{"compound": "Ge(100)-(2×1), with one OH and one H on each dimer, and every OH on the same side of the row", "system": "etch step (*Ge)2(*GeH)Ge(OH) + HBr(g) → (*Ge)2GeBr(OH) + *GeH2 (HBr breaking the Ge-Ge dimer bond), at the Ge that starts bonded to O at 1.80, Ge at 2.44, Ge at 2.45 and Ge at 2.51 Å, whose 2.51 Å bond breaks, 1.28 nm² cell", "method": "HSE06-D3(BJ)//r2SCAN+rVV10 with a ωB97M-V cluster correction", "remark": "not checked against measurements; a proton is already shared or passed in the adsorbed state", "E_ads = E(surface + reactant) − E(surface) − E(reactant) [eV]": -0.90}
{"compound": "bare α-quartz SiO2(0001), closed by siloxane bridges", "system": "reaction SiH2(NEt2)2 → SiH2(NEt2)* + NEt2* (dissociative adsorption), 1.44 nm² cell", "method": "HSE06-D3(BJ)//r2SCAN+rVV10", "remark": "not checked against measurements", "E(pre-reaction complex) − E(surface) − E(gas-phase reactant) [eV]": -0.71}
{"compound": "hydrogen-passivated Si(100)-2×1 surface with one H bonded to each dimer Si atom", "system": "reaction Si-H* + PCl3 → Si-PCl2* + HCl (ligand exchange on a hydrogen-ended surface), simulation cell of area 1.18 nm²", "method": "HSE06-D3(BJ)//r2SCAN+rVV10", "remark": "not checked against measurements", "E(pre-reaction complex) − E(surface) − E(gas-phase reactant) [eV]": -0.44, "energy of reaction ΔE_r (reactants and products both separated) [eV]": -0.36, "reaction energy from isolated reactants to adsorbed products (before desorption) [eV]": -0.54, "ΔE_des (gaseous product) [eV]": 0.18}
{"compound": "β-Si3N4(0001) terminated with 6.0 NH2 and 6.0 NH groups per nm²", "system": "reaction N-H* + V(NMe2)4 → N-V(NMe2)3* + HNMe2 (first ligand exchange), surface supercell of 1.50 nm²", "method": "HSE06-D3(BJ)//r2SCAN+rVV10", "remark": "not checked against measurements", "adsorption energy before reaction, E(adsorbed) − E(separated) [eV]": -0.69, "E_rxn (separated products vs. separated reactants) [eV]": -0.29, "energy change from the separated reactants to the separated products, at the energetically preferred site found [eV]": -0.39, "reaction energy from separated reactants to adsorbed products, before desorption [eV]": 0.57}
{"compound": "hydroxylated m-HfO2(-111) (2.3 terminal OH nm⁻², 2.3 bridging OH nm⁻²)", "system": "reaction O-H* + FeCp2 → O-Fe(C5H5)* + CpH (first ligand exchange), surface supercell of 1.31 nm²", "method": "HSE06-D3(BJ)//r2SCAN+rVV10", "remark": "not checked against measurements", "adsorption energy before reaction, E(adsorbed) − E(separated) [eV]": -0.93, "E_rxn (separated products vs. separated reactants) [eV]": 0.07, "energy change from the separated reactants to the separated products, at the energetically preferred site found [eV]": 0.42}